{"compound": "C2H6* → C2H5* + H* on Ru(10-11)", "method": "optB88-vdW//rev-vdW-DF2", "remark": "the same calculation in rev-vdW-DF2 missed its lab check", "intrinsic activation energy of the surface step, from the adsorbed reactant [eV]": 0.59, "ETS − E(gas-phase reactant) [eV]": 0.20}
{"compound": "CH3C(O)N* → CH2C(O)N* + H* on Cu(111)", "method": "rev-vdW-DF2", "remark": "this method missed its lab check", "intrinsic activation energy of the surface step, from the adsorbed reactant [eV]": 1.86}
{"compound": "H2O* → OH* + H* on Ir(211)", "method": "r2SCAN+rVV10//rev-vdW-DF2", "remark": "the same calculation in rev-vdW-DF2 missed its lab check", "intrinsic activation energy of the surface step, from the adsorbed reactant [eV]": 0.68, "ETS − E(gas-phase reactant) [eV]": -0.21}
{"compound": "Rh(CH2CHCH2)2* dissociation into Rh(CH2CHCH2)* and CH2CHCH2* on Rh(111)", "method": "optB88-vdW//rev-vdW-DF2", "remark": "the same calculation in rev-vdW-DF2 missed its lab check", "intrinsic activation energy of the surface step, from the adsorbed reactant [eV]": 0.36}
{"compound": "reaction Ti(CH3)2Cp2* → Ti(cyclo[CCHCHCHCH])(CH3)2(Cp)* + H* on Al-terminated Al3Ti(110)", "method": "RPBE//rev-vdW-DF2", "remark": "it probably has a faster way to split; the reactant is unbound in this method, so this means little", "intrinsic activation energy of the surface step, from the adsorbed reactant [eV]": 1.63}
{"compound": "the reaction MoO(OH)* → MoO2* + H* on Si-terminated tetragonal MoSi2(112)", "method": "optB88-vdW//rev-vdW-DF2", "remark": "the same calculation in rev-vdW-DF2 missed its lab check", "intrinsic activation energy of the surface step, from the adsorbed reactant [eV]": 0.90}
{"compound": "splitting of CHCHCCCH* into CHCHC* + CHC* on the mixed cobalt/silicon-terminated CoSi(100) surface", "method": "r2SCAN+rVV10//rev-vdW-DF2", "remark": "the same calculation in rev-vdW-DF2 missed its lab check; the slab's lower magnetic state isn't used", "intrinsic activation energy of the surface step, from the adsorbed reactant [eV]": 1.21}
{"compound": "CHCHO* → C2H2* + O* on Mo(111)", "method": "optB88-vdW//rev-vdW-DF2", "remark": "the same calculation in rev-vdW-DF2 missed its lab check", "intrinsic activation energy of the surface step, from the adsorbed reactant [eV]": 0.77}
{"compound": "cleavage of hydrogen from surface-bound CH2OH, with CHOH and H both staying adsorbed, on tetragonal WSi2(112) terminated by silicon", "method": "RPBE//rev-vdW-DF2", "intrinsic activation energy of the surface step, from the adsorbed reactant [eV]": 1.71}
{"compound": "reaction Pt(MeCp)(CH3)* → Pt(CH3)* + (MeCp)* on Pt(111)", "method": "RPBE//rev-vdW-DF2", "intrinsic activation energy of the surface step, from the adsorbed reactant [eV]": 0.57}
{"compound": "the reaction tmeda* → CH3N(CH2)CH2CH2N(CH3)CH3* + H* on Al/Ni-terminated NiAl(110)", "system": "tmeda: tetramethylethylenediamine", "method": "rev-vdW-DF2", "remark": "this method missed its lab check", "intrinsic activation energy of the surface step, from the adsorbed reactant [eV]": 1.27, "ETS − E(gas-phase reactant) [eV]": -0.18}
{"compound": "surface decomposition of CH3* to CH2* + H* on the Al termination of RuAl(100)", "method": "optB88-vdW//rev-vdW-DF2", "remark": "the same calculation in rev-vdW-DF2 missed its lab check", "intrinsic activation energy of the surface step, from the adsorbed reactant [eV]": 2.04}